DFT results

a regular C-C bond near the interface of SiO2 on the polar faces of 4H-SiC (model 4) (1.1 Å into the 4H-SiC from interface 1, the Si face, (0001), of 4H-SiC against SiO2, total charge 0, reaction: C-C + NH3 → C-NH2 + H-C) was studied in HISS + transition-state theory with a kT/h prefactor (remark: one path at one site in one model; not checked against measurements), where its log10(kf/s⁻¹) with zero-point energy correction at 125 °C equals -30.2, its log10(kf/s⁻¹) with zero-point energy correction at 400 °C equals -12.4, its log10 of the backward rate constant in s⁻¹, including ZPE correction, at 125 °C equals -16.7 and its log10 of the backward rate constant in s⁻¹, including ZPE correction, at 400 °C equals -4.3.
an O vacancy near the interface of SiO2 on Si0.75Ge0.25(001) strained to Si (0.9 Å into the Si0.75Ge0.25 from interface 1, total charge 0, reaction: Si-Si + HF → Si-F + H-Si) was studied in HSE06 + transition-state theory with a kT/h prefactor (remark: one path at one site in one model; the reactants have a lower arrangement; not checked against measurements), where its log10(kf/s⁻¹) with zero-point energy correction at 125 °C equals 3.8 and its log10(kf/s⁻¹) with zero-point energy correction at 400 °C equals 7.8.
Within RPBE + transition-state theory with a kT/h prefactor, O vacancy close to the Si(001)/SiO2 interface (0.0 Å into the Si from interface 1, total charge 0, reaction: Si-Si + H2 → Si-H + H-Si) (remark: one path at one site in one model; the reactants have a lower arrangement; not checked against measurements) is found to have a log10(kf/s⁻¹) with zero-point energy correction at 125 °C of -3.1 and a log10(kf/s⁻¹) with zero-point energy correction at 400 °C of 3.7.
Within r2SCAN+rVV10 + transition-state theory with a kT/h prefactor, V_O defect in the interface region of a-SiO2 on a-InGaZnO4, interface model 2 (6.6 Å into the amorphous InGaZnO4 from interface 1, total charge 0, reaction: the O vacancy + H2 → 2 H on its cations) (remark: one path at one site in one model; not checked against measurements) is found to have a log10(kf/s⁻¹) with zero-point energy correction at 125 °C of -0.7, a log10(kf/s⁻¹) with zero-point energy correction at 400 °C of 5.1, a log10 of the backward rate constant in s⁻¹, including ZPE correction, at 125 °C of -9.4 and a log10 of the backward rate constant in s⁻¹, including ZPE correction, at 400 °C of 0.0.
an O vacancy near the interface of HfO2/SiO2 on Si(001) (0.1 Å into the amorphous HfO2 from interface 2, the first interface of SiO2 with HfO2, total charge +1, reaction: H in the O vacancy → the vacancy + H on a nearby anion) was studied in r2SCAN + transition-state theory with a kT/h prefactor (remark: one path at one site in one model; not checked against measurements), where its log10(kf/s⁻¹) with zero-point energy correction at 125 °C equals -11.2 and its log10(kf/s⁻¹) with zero-point energy correction at 400 °C equals -1.1.
a Si dangling bond (backed by two Ge and one O) near the interface of HfO2/SiO2 on Si0.75Ge0.25(001) strained to Si (0.4 Å into the Si0.75Ge0.25 from interface 4, the lower (001) face of Si0.75Ge0.25 against SiO2, total charge 0, reaction: Si-F + H2O → Si-OH + HF) was studied in r2SCAN+rVV10 + transition-state theory with a kT/h prefactor (remark: one path at one site in one model; not checked against measurements), where its log10(kf/s⁻¹) with zero-point energy correction at 125 °C equals -17.1, its log10(kf/s⁻¹) with zero-point energy correction at 400 °C equals -4.6, its log10 of the backward rate constant in s⁻¹, including ZPE correction, at 125 °C equals 8.9 and its log10 of the backward rate constant in s⁻¹, including ZPE correction, at 400 °C equals 10.8.
Within r2SCAN + transition-state theory with a kT/h prefactor, a Si DB backed by three N atoms near the interface of Si3N4 with the polar faces of GaN (5.1 Å into the amorphous Si3N4 from interface 2, the N face, (000-1), of GaN against Si3N4, total charge 0, reaction: among the atoms of Si-H + NH3, a step that breaks Si-H, Si-H and N-H and forms Si-H, Si-H and H-N) (remark: one path at one site in one model; a more direct path may be much lower; not checked against measurements) is found to have a log10(kf/s⁻¹) with zero-point energy correction at 125 °C of -9.5, a log10(kf/s⁻¹) with zero-point energy correction at 400 °C of -0.1, a log10 of the backward rate constant in s⁻¹, including ZPE correction, at 125 °C of -9.5 and a log10 of the backward rate constant in s⁻¹, including ZPE correction, at 400 °C of -0.1.
a regular O atom near the interface of amorphous Al2O3 on amorphous InGaZnO4 (6.4 Å into the amorphous InGaZnO4 from interface 1, total charge +1, reaction: among the atoms of O-H, a step that breaks In-O, Zn-O and O-H and forms Zn-O and O-H) was studied in r2SCAN + transition-state theory with a kT/h prefactor (remark: one path at one site in one model; a more direct path may be much lower; not checked against measurements), where its log10(kf/s⁻¹) with zero-point energy correction at 125 °C equals 4.5, its log10(kf/s⁻¹) with zero-point energy correction at 400 °C equals 8.2, its log10 of the backward rate constant in s⁻¹, including ZPE correction, at 125 °C equals 8.7 and its log10 of the backward rate constant in s⁻¹, including ZPE correction, at 400 °C equals 10.6.